DFT results

Ru4Co3Ni (space group P4/mmm), on the lattice of Fe4Co3Ni by GGA-PBE → near-Fermi-level density of states (DOS, window half-width ≈ 0.2 eV) 1.526 states/eV per atom, spin polarization ratio near the Fermi energy -45.50 %, maximum site-projected spin moment 1.438 μ_B
CsCl-type OsSi by PBE+SOC (remark: doubtful) → near-Fermi-level density of states (DOS, window half-width ≈ 0.2 eV) 0.122 states/eV per atom